Computed values

We ran rVV10 on a sheet of WSSe (space group Pmma) (4 layers) and found that its electron affinity χ is 4.11 eV.
When an atomically thin sheet of rhombohedral MgS2C2O6F6 (space group R-3) (2 layers) is calculated with rVV10, the electron affinity χ is 1.58 eV.
We ran r2SCAN meta-GGA on monoclinic cadmium mercury zinc telluride CdHgZn3Te5 (010) (space group Cm) (4.4 Å film) and found that its electron affinity χ is 3.21 eV.
We ran HSE06 hybrid DFT on the (11-20) surface of LaPbSbO6 (space group P312) (10.9 Å film) and found that its electron affinity χ is 4.58 eV.
We ran r2SCAN+rVV10 on the (010) surface of Sr2FeTaO6 (space group P21/c) (8.4 Å film) (remark: not the ground state) and found that its electron affinity χ is 4.36 eV.
When orthorhombic tin platinum oxide SnPtO4 (100) (space group Cmmm) (6.5 Å film) is calculated with HSE06 hybrid DFT, the electron affinity χ is 5.91 eV.
When the (11-20) surface of SrGeF6 (space group R-3m) (7.1 Å film) is calculated with optB88-vdW, the electron affinity χ is 4.12 eV.
When orthorhombic calcium vanadium oxide Ca2VO4 (010) (space group Pbam) (13.7 Å film) is calculated with DFT (PBEsol), the electron affinity χ is 2.01 eV.
Measurements on Y2O3 (Ia-3) find an electron affinity of 1.84 eV. We ran HSE06 hybrid DFT on the (10-11) surface of A-type Y2O3 (space group P-3m1) (16.6 Å film) and found that its electron affinity χ is 1.08 eV.
When the (010) surface of Ba3MgGe2 (space group Ibam) (15.3 Å film) is calculated with r2SCAN meta-GGA, the electron affinity χ is 1.60 eV.
When the (100) surface of Sr2TiO3F2 (space group P4/nmm) (3.8 Å film) is calculated with HSE06 hybrid DFT, the electron affinity χ is 1.50 eV.
When the (001) surface of ZrS2 (space group Fd-3m) (5.1 Å film) is calculated with HSE06 hybrid DFT, the electron affinity χ is 4.38 eV.